S at the Σ19 (331) symmetric tilt boundary about the [1-10] axis in fcc Cu, Cu substitutional site, 1.1 Å off the boundary plane, 1 solute/1.11 nm² by r²SCAN (remark: this method missed its lab check) → E_seg relative to a substitutional site in bulk Cu (negative if bound) -0.46 eV